Calculated properties

We ran rev-vdW-DF2 on surface-bound Al(2,4-pentanedionate)(CH3) on RuAl (110), Al/Ru-terminated (acac: acetylacetonate) and found that its shortest Al–Ru bond length between adsorbate and surface is 2.50 Å, its shortest Al(adsorbate)–Al(surface) bond length is 2.79 Å, its shortest C–Ru bond length between adsorbate and surface is 2.19 Å, its shortest O–Al bond length between adsorbate and surface is 1.96 Å, its shortest C–Al bond length between adsorbate and surface is 2.50 Å and its shortest H–Ru bond length between adsorbate and surface is 1.84 Å.